- CaTi2O4 in No. 62: r2SCAN+U incompressibility 171 GPa